First-principles data

crystal, symmetry, system, method, result
Ga3TeSe2, Cm, (001) plane strained biaxially by -1%, r²SCAN+D3(BJ), d_max from Te to its first coordination shell 2.654 Å; strain component in the direction normal to (001) 0.315 %
TeO2, Fdd2, +2% biaxial strain in the (001) plane, DFT (r2SCAN), d_max from Te to its first coordination shell 2.150 Å; strain component in the direction normal to (001) -1.785 %
Li3PTeSe3, Cm, -0.75% biaxial strain in the (100) plane, DFT (r2SCAN), d_max from Te to its first coordination shell 2.947 Å; strain component in the direction normal to (100) 0.541 %
Ga2STe2, Imm2, at 4 GPa, DFT (r2SCAN), d_max from Te to its first coordination shell 2.625 Å; relative change in volume ΔV/V0 -10.85 %
HfCaNa2Te4, P2/m, (001) plane strained biaxially by -1.6%, hybrid DFT (HSE06), d_max from Te to its first coordination shell 3.318 Å; strain component in the direction normal to (001) 1.196 %
Zn2CdTe3, Cc, (001) plane strained biaxially by +0.75%, DFT (r2SCAN), d_max from Te to its first coordination shell 2.841 Å; strain component in the direction normal to (001) -0.493 %
MoTeS4, P2/m, +3% biaxial strain in the (100) plane, r²SCAN+rVV10, d_max from Te to its first coordination shell 2.651 Å; strain component in the direction normal to (100) -2.182 %